Simulation summary

Crystal	Symmetry	Case	Theory	Remark	Result
MgLa₄Si₃O₁₃	P6₃, #173	at 300 kelvin	r2SCAN	-	cubic anharmonicity of the forces at classical thermal amplitudes as a percentage of the harmonic term 14; four-phonon share of heat-carrying phonon scattering in per cent 8; wave-like tunneling share of κL in percent 34
CrRbSe₂	R3m, #160	-	r2SCAN	-	specific heat at constant volume at 298 K 0.322 kJ/(kg K)
tungsten dioxydichloride	Pmc2₁, #26	-	HSE06	-	ε∞ 3.31; optical index n 1.82; linear birefringence 0.112; R (below Eg) 0.085; electronic polarizability αe 12.2 Å³ per formula unit
AlLaBaO₄	P2₁2₁2₁, #19	-	r2SCAN	-	specific heat c at room temperature 0.384 kJ/(kg K)
NbCu₂KS₄	Ama2, #40	-	r2SCAN	signs depend on the cell's orientation	NLO coefficient d31 8.53 pm/V; NLO coefficient d32 -6.97 pm/V; NLO coefficient d33 -2.53 pm/V
Tl2HgSiSe4	I-42m	electrons	HSE06+SOC	-	Seebeck coefficient S at T = 900 K and doping concentration 1e+18 cm⁻³ -574 μV/K; Seebeck coefficient S at T = 900 K and doping concentration 1e+19 cm⁻³ -384 μV/K; Seebeck coefficient S at T = 900 K and doping concentration 1e+20 cm⁻³ -198 μV/K
Ni₂Mo₄C	Fd3̄m, #227	-	r2SCAN	-	centroid of the Mo-projected phonon DOS 182 cm⁻¹; centroid of the Ni-projected phonon DOS 213 cm⁻¹; centroid of the C-projected phonon DOS 594 cm⁻¹
lithium zinc orthosilicate	P2₁/c, #14	-	r2SCAN	-	phonon contribution to the Helmholtz free energy (T = 50 K) 83 meV per atom; phonon contribution to the Helmholtz free energy (T = 100 K) 83 meV per atom; phonon contribution to the Helmholtz free energy (T = 200 K) 76 meV per atom; phonon contribution to the Helmholtz free energy (T = 298 K) 64 meV per atom; phonon contribution to the Helmholtz free energy (T = 600 K) -6 meV per atom; phonon contribution to the Helmholtz free energy (T = 1000 K) -153 meV per atom